DFT results

- Ti4TaN4 (#87): r²SCAN magnitude of the Ta quadrupole coupling constant 1779 MHz, highest nuclear quadrupole resonance frequency of tantalum 381 MHz, N-site Vzz -0.79 ×10²¹ V/m², N quadrupolar asymmetry parameter ηQ 0.06, magnitude of the N quadrupole coupling constant 0.390 MHz, highest nuclear quadrupole resonance frequency of nitrogen 0.299 MHz
- Ba8NiCu2 (#12): r2SCAN+rVV10 crystallographic density Dx 4.04 g cm⁻³
- CaLa4Ag5 (P4/mmm): r²SCAN width of the photon-energy range with hyperbolic dispersion 0.00 eV, absorptive part ε2 of the interband dielectric function averaged from 800 to 2500 nm 29
- Zn13In (#226): r²SCAN density of states at the Fermi level 0.18 per eV per atom
- Na3Ca2SbO6 (#70): r²SCAN E_f -2.33 eV per atom
- RhIr (C2/m): r²SCAN avg. Bader vol. (Rh) 13.2 Å3, avg. Bader vol. (Ir) 14.8 Å3
- Sr3Pd16O32 (#2): HSE magnitude of the largest Pd magnetic moment within atomic spheres 0.43 μ_B, magnitude of the largest O magnetic moment within atomic spheres 0.11 μ_B
- Ba3Pd2 (#167): r²SCAN Ba 5p electron count per atom (filled states) 6.0, barium 5p band centre (filled states only, Fermi level at zero) -14.13 eV, Pd 4d electron count per atom (filled states) 9.7, palladium 4d band centre (filled states only, Fermi level at zero) -2.74 eV
- SnNb2F11 (Ibam): r²SCAN crystallographic density Dx 3.99 g cm⁻³
- Pd2AuSn4 (#12): r²SCAN electronic density of states N(EF) with SO coupling 0.35 per eV per atom
- MnGeF6 (#148): r2SCAN+U net spin moment 0.00 μB per atom
- Ba5Rh2 (#15): r²SCAN average net Bader charge per Ba atom 0.78 e, average net Bader charge per Rh atom -1.94 e
- K2LiLuCl6 (Fm-3m): r2SCAN+rVV10 minimum lithium–chlorine bond distance d_min 2.49 Å, minimum lutetium–chlorine bond distance d_min 2.55 Å, minimum potassium–chlorine bond distance d_min 3.57 Å
- Ca4LaPd5 (#123): r²SCAN minimum calcium–palladium bond distance d_min 3.04 Å, minimum lanthanum–palladium bond distance d_min 3.10 Å
- V5W2Mo5 (#12): r²SCAN volume-normalized absorption cross section of a small nanosphere in water (400–700 nm) 10 μm²/μm³, volume-normalized absorption cross section of a small nanosphere in water (700–1350 nm) 3.8 μm²/μm³
- Rb3GdBr6 (C2): r2SCAN+rVV10 Gd-site Vzz -1.52 ×10²¹ V/m², Gd quadrupolar asymmetry parameter ηQ 0.25, magnitude of the Gd quadrupole coupling constant 46.8 MHz, highest nuclear quadrupole resonance frequency of gadolinium 23.7 MHz